Simulation summary

monoclinic Sb3TeSe in P2/m by PBEsol (remark: doubtful: the cells may differ in a second way, such as a distortion that only some of them made, so their differences needn't come from the stated change) -> ΔH_mix relative to Sb3Te2 (R-3m) and Sb3Se2 (R-3m) 7.492 meV per atom